Computed values

| formula | case | method | remark | result |
|---|---|---|---|---|
| the gas-phase reaction RuBr → Ru + Br | - | ωB97M(2)//PBE0-D3(BJ) | not checked against measurements; spin-orbit coupling is treated only roughly | BDE at 298 K 305.4 kJ mol⁻¹ |
| the gas-phase reaction VCl3(OSiMe3) → VCl3 + OSiMe3 | - | ωB97M-V//PBE0-D3(BJ) | not checked against measurements; unsure, as CCSD(T) disagrees | BDE at 298 K 370.1 kJ mol⁻¹; Gibbs free energy of reaction at 298 K and 1 bar 317 kJ mol⁻¹; Gibbs free energy of reaction at 500 K and 1 bar 278 kJ mol⁻¹; Gibbs free energy of reaction at 700 K and 1 bar 240 kJ mol⁻¹ |
| the gas-phase reaction SeMe(SiH3) → SeMe + SiH3 | - | r2SCAN-D4//PBE0-D3(BJ) | - | BDE at 298 K 292.9 kJ mol⁻¹ |
| the gas-phase reaction Nb(NtBu)Me3 → Nb(NtBu)Me2 + Me | - | ωB97M(2)//PBE0-D3(BJ) | not checked against measurements | BDE at 298 K 308.6 kJ mol⁻¹ |
| gas-phase reaction InCl2Br → InCl2 + Br | - | CCSD(T)//PBE0-D3(BJ) | not checked against measurements | BDE at 298 K 309.4 kJ mol⁻¹ |
| gas-phase reaction AlMeF2 → AlF2 + Me | - | ωB97M-V//PBE0-D3(BJ) | not checked against measurements | BDE at 298 K 366.4 kJ mol⁻¹; Gibbs free energy of reaction at 298 K and 1 bar 321 kJ mol⁻¹; Gibbs free energy of reaction at 500 K and 1 bar 289 kJ mol⁻¹; Gibbs free energy of reaction at 700 K and 1 bar 257 kJ mol⁻¹ |
| gas-phase reaction TaO(OiPr)3 → TaO(OiPr)2 + OiPr | - | PBE0-D3(BJ) | not checked against measurements | BDE at 298 K 474.8 kJ mol⁻¹; reaction entropy at 298 K and 1 bar 216 J/(mol K) |
| gas-phase reaction Ga(acnac)3 → Ga(acnac)2 + acnac | acnac: 4-methylamino-3-penten-2-onato | ωB97M-V//PBE0-D3(BJ) | not checked against measurements; the program warned about an electronic state | BDE at 298 K 403.7 kJ mol⁻¹; Gibbs free energy of reaction at 298 K and 1 bar 330 kJ mol⁻¹; Gibbs free energy of reaction at 500 K and 1 bar 280 kJ mol⁻¹; Gibbs free energy of reaction at 700 K and 1 bar 232 kJ mol⁻¹ |
| gas-phase reaction Mo(NtBu)2(NEt2)2 → Mo(NtBu)2(NEt2) + NEt2 | - | r2SCAN-D4//PBE0-D3(BJ) | not checked against measurements | BDE at 298 K 298.2 kJ mol⁻¹ |
| the gas-phase reaction In(NMe2)2(OiPr) → In(NMe2)2 + OiPr | - | ωB97M(2)//PBE0-D3(BJ) | not checked against measurements | BDE at 298 K 315.0 kJ mol⁻¹ |
| gas-phase reaction SnMe3(OPh) → SnMe3 + OPh | - | PBE0-D3(BJ) | not checked against measurements | BDE at 298 K 276.7 kJ mol⁻¹; reaction entropy at 298 K and 1 bar 167 J/(mol K) |
| the gas-phase reaction Mo(OH)6 → Mo(OH)5 + OH | - | CCSD(T)//PBE0-D3(BJ) | not checked against measurements | BDE at 298 K 216.0 kJ mol⁻¹ |
| gas-phase reaction Zr(NMe2)(OMe)3 → Zr(NMe2)(OMe)2 + OMe | - | ωB97M-V//PBE0-D3(BJ) | not checked against measurements | BDE at 298 K 464.0 kJ mol⁻¹; Gibbs free energy of reaction at 298 K and 1 bar 415 kJ mol⁻¹; Gibbs free energy of reaction at 500 K and 1 bar 378 kJ mol⁻¹; Gibbs free energy of reaction at 700 K and 1 bar 342 kJ mol⁻¹ |
| gas-phase reaction ZrCp2Me2 → ZrCp2Me + Me | - | CCSD(T)//PBE0-D3(BJ) | not checked against measurements | BDE at 298 K 260.7 kJ mol⁻¹ |
| gas-phase reaction Li(hfac) → Li + hfac | hfac: hexafluoroacetylacetonato | CCSD(T)//PBE0-D3(BJ) | not checked against measurements | BDE at 298 K 529.7 kJ mol⁻¹ |
| gas-phase reaction PPhCl2 → PCl2 + Ph | - | r2SCAN-D4//PBE0-D3(BJ) | not checked against measurements | BDE at 298 K 304.0 kJ mol⁻¹ |